Calculated properties

rhombohedral ZnInAsTe [#160] by HISS -> calculated band gap 1.34 eV
hexagonal CsBC [#187] by hybrid DFT (HSE06) -> calculated band gap 0.00 eV
rhombohedral Au₂SrSnCl₆ [#148] by DD-RSH-CAM+SOC -> calculated band gap 4.44 eV
tetragonal Ta₈Si₃C [#89] by OFR2 -> calculated band gap 0.00 eV